Calculated properties

Ag2SrGeS4 (Pmn21) | DFT (r2SCAN) | calculated density 4.34 g cm⁻³ | E_coh per atom 3.75 eV per atom [experiment: Ag2SrGeS4 (tetragonal, I-42m): density = 4.688 g/cm³ (calculated from X-ray cell)]